compound; method; conduction-band edge of Al0.3125In0.6875As above that of GaSb [eV]; valence-band edge of GaSb above that of Al0.3125In0.6875As [eV]; calculated band gap Eg of GaSb [eV]; calculated band gap Eg of Al0.3125In0.6875As [eV]
junction between GaSb and Al0.3125In0.6875As, coherently strained to (001)-oriented GaSb; HSE06+SOC; -0.494; 0.609; 0.589; 0.704